| Compound | Case | Method | Remark | Result |
|---|---|---|---|---|
| amorphous In2O3 | In atom (bonded to 6 O at 2.07 to 2.37 Å), defect-free, quenched sample 6 | LAK on r2SCAN geometries | such values missed their lab check, which had only other elements; a learned potential made the glass | ¹¹⁵In C_Q -122 MHz |
| otherwise clean (110)-oriented GaAs surface | reaction H* + H* → H2(g) (recombinative desorption) at two bonded surface atoms (Ga-H and N-H), 1.35 nm² cell | r2SCAN+rVV10 | this method missed its lab check on barriers | activation energy 1.96 eV; E_a,rev (from adsorbed products) 0.87 eV |
| amorphous Al2O3 with 7.2 OH groups/nm² | C atom (in a molecule with no bond to the surface; bonded to H, 2 C and Hf; one of 10 alike) of intact adsorbed HfCp2Me2, coverage 0.90 per nm² | r2SCAN ΔSCF on r2SCAN+rVV10 geometries | not checked against measurements; one small patch, and a learned potential made the glass; the surface is metastable, as it has a lower form | core-level C 1s binding-energy shift (relative to C bonded to H, 2 C and Hf in gaseous HfCp2Me2) -0.86 eV; initial-state part of the C 1s shift (relative to C bonded to H, 2 C and Hf in gaseous HfCp2Me2) -0.06 eV; final-state (screening) part of the C 1s shift (relative to C bonded to H, 2 C and Hf in gaseous HfCp2Me2) -0.80 eV |
| the product complex of the gas-phase protolysis Pt(CH3)3Cp + HCOOH → Pt(HCOO)(CH3)3 + CpH | singlet | PBE0-D3(BJ)//ωB97X-D3(BJ) | not checked against measurements | enthalpy relative to the separated reactants at 298 K -18.3 kJ/mol |